DFT results

[DFT-PBEsol] nitratine (NaNO3) (R-3c), +1.5% biaxial strain in the (0001) plane: calculated bandgap = 3.03 eV